DFT results

Q: What does r2SCAN give for the (001) facet of La₄Ga₃Ge (Pmm2)?
A: The r2SCAN E_ads(CH₄, molecular) is -0.14 eV.

Q: What does HSE06 give for pyrite-type MgSe₂ (Pa-3)?
A: The computed direct band gap is 2.83 eV and the computed SOC-corrected band gap is 2.62 eV.

Task: estimate the r2SCAN result for Mg7Tl5 (Cmmm).
Answer: formation energy from the elements 0.0 eV/atom

Task: estimate the r2SCAN result for MgTeO₄ (P2₁/c).
Answer: elongation of the equilibrium crystal habit 1.5, flatness of the equilibrium crystal shape 1.036, percentage of total facet area from the dominant form in the equilibrium morphology 41 %, ⟨γ⟩_Wulff 1.28 J/m², formation energy ΔEf for a 5 nm crystallite -1.656 eV/atom and sphericity of the Wulff shape 0.90

Task: estimate the r2SCAN result for the (102) facet of Th₅Si₄ (P4₁2₁2).
Answer: surface formation energy 1.4 J/m²

Task: estimate the r2SCAN result for the (510) facet of Fe₇Ga₃ (C2/m).
Answer: ΔE_COOH* (r2SCAN) -1.35 eV, ΔE_HCOO* (r2SCAN) -2.02 eV and adsorption energy of COOH relative to that of HCOO at the r²SCAN level 0.67 eV

Q: What does r2SCAN give for Zr₃N (P6₃/mmc)?
A: The volumetric mass density is 6.57 g/cc, the decomposition energy ΔEd (compound minus competing phases) is 75 meV/atom, the cohesive energy Ec is 6.43 eV/atom and the electronic DOS g(EF) is 0.87 per eV per atom.

Q: What does r2SCAN give for the (20-21) facet of beta-diniobium carbide?
A: The work function Φ is 3.4 eV.

Q: What does r2SCAN+U give for MgNiSiO4 (Pnma)?
A: The volume is 10 Å³ per atom.

Q: What does the study of a defect (r2SCAN+rVV10, against HSE06's band edges) give for interstitial Zn in luzonite-type In3GaAs4 (P-43m)?
A: The defect formation energy at mid-gap under the most favorable growth conditions is 0.98 eV and the interstitial E_f at EF = Eg/2 (elemental chemical potential) is 0.98 eV.

Q: What does r2SCAN give for La₆Fe₁₃Al (I4/mcm)?
A: The formation energy from the elements is 0.0 eV/atom.

Task: estimate the r2SCAN0 result for Mg₇NiSc₁₆O₃₂ (P-43m) (remark: the magnetic order is undecided).
Answer: maximum on-site magnetic moment 1.76 Bohr magnetons and magnetization 0.04 T

Task: estimate the the study of doping limits (r2SCAN, against HSE06's band edges) result for Ag₂BeSiS₄ (I-4).
Answer: n-type dopability limit below the conduction-band minimum (CBM) 1.67 eV and p-type doping limit relative to the valence band maximum 0.20 eV

Task: estimate the r2SCAN+rVV10 result for the (310) facet of Sc₃SnB (Pm-3m).
Answer: work function Φ 3.4 eV

Task: estimate the r2SCAN result for Cs₂ZrAs₂O₈ (Pnma).
Answer: volume 21 Å³ per atom

Q: What does r2SCAN give for double perovskite Ca₂LuNbO₆?
A: The modulus of elasticity in shear is 88 GPa and the Young's modulus E is 223 GPa.

Task: estimate the r2SCANh result for Cu3PSe2S2 (Pmn21).
Answer: volume 19 Å³ per atom

Task: estimate the PET-MAD, on structures that it relaxed and DFT didn't result for the (010) facet of BaPd₅Sn₃ (Cmcm) (remark: on (010), O next to Ba, H to Ba and Sn).
Answer: Ea(H₂O(g) dissociative adsorption, MLIP//MLIP) 0.02 eV, MLIP activation barrier Ea for dissociation of adsorbed H₂O at MLIP-optimized geometries 0.68 eV and H₂O dissociation TS energy from a machine-learning potential on structures it optimized 0.02 eV

Q: What does the study of a defect (r2SCAN, against HSE06's band edges) give for Au on Mg's site in Mg3HgS4 (P-43m)?
A: The defect formation energy at mid-gap under the most favorable growth conditions is 1.33 eV.

Q: What does r2SCAN give for CsW2O6 (Fd-3m)?
A: The volumetric mass density is 7.19 g/cc, the decomposition energy ΔEd (compound minus competing phases) is 28 meV/atom, the cohesive energy Ec is 6.09 eV/atom and the electronic DOS g(EF) is 0.49 per eV per atom.

Q: What does r2SCAN give for the (201) facet of V₆CoNi (Pm-3) (no spin)?
A: The work function Φ is 4.2 eV.

Task: estimate the r2SCAN result for Zr2S (P63/mmc).
Answer: volume 20 Å³ per atom

Task: estimate the r2SCAN result for Sc₄O₅ (I4/m).
Answer: modulus of elasticity in shear 104 GPa and Young's modulus E 259 GPa

Task: estimate the r2SCAN result for Y2SeS (R3m).
Answer: elongation of the equilibrium crystal habit 1.11, flatness of the equilibrium crystal shape 1, percentage of total facet area from the dominant form in the equilibrium morphology 44 %, ⟨γ⟩_Wulff 0.754 J/m², formation energy ΔEf for a 5 nm crystallite -1.917 eV/atom and sphericity of the Wulff shape 0.89

Task: estimate the r2SCAN+rVV10 result for In4SbS3 (I4/mmm).
Answer: elongation of the equilibrium crystal habit 1, flatness of the equilibrium crystal shape 1.02, ⟨γ⟩_Wulff 0.37 J/m², formation energy ΔEf for a 5 nm crystallite -0.406 eV/atom, sphericity of the Wulff shape 0.93 and area fraction of {001} facets in the Wulff shape 1.2 %

Task: estimate the r2SCAN result for the (170) facet of CaPtIn₂ (Cmcm).
Answer: surface formation energy 0.9 J/m²

Q: What does r2SCAN give for the (100) facet of wurtz-stannite AgCd₂GaS₄?
A: The surface formation energy is 0.4 J/m².

Q: What does r2SCAN give for a neutral Cd-site vacancy in CaCd₂As₂ (P-3m1)?
A: The vacancy-induced change in total magnetic moment is 0.00 Bohr magnetons.

Task: estimate the derived from the study of a defect (r2SCAN, against HSE06's band edges), and from the study of self-trapping (r2SCAN, with the carrier's self-interaction removed) result for interstitial H in Ca3Ta2O8 (I41/a).
Answer: hole-to-proton replacement energy -1.38 eV

Q: What does r2SCAN+rVV10 give for Fe₆CoSi (P4/mmm)?
A: The maximum on-site magnetic moment is 2.65 Bohr magnetons, the magnetization is 2.18 T, the Fermi-level spin polarization magnitude is 34 % and the min(E_non-FM) − EFM is 69 meV per magnetic atom.

Q: What does BEEF-vdW, on RPBE's structures give for the (001) facet of Ti₄CO₅ (C2/m)?
A: The energy of adsorption Ead of hydrogen at the BEEF-vdW level is -0.29 eV.

Task: estimate the the study of a defect (r2SCAN+rVV10, against HSE06's band edges) result for Li in an interstitial position in Ag₂HgGeTe₃S (Cm).
Answer: defect formation energy at mid-gap under the most favorable growth conditions 0.73 eV and interstitial E_f at EF = Eg/2 (elemental chemical potential) -1.46 eV